Computed values

According to PBE, Ti3Fe3Si2B (No. 189) has a formation energy of -0.71 eV atom⁻¹.
At the PBE level, AgGdS2 (No. 166) shows a formation energy of -1.30 eV atom⁻¹.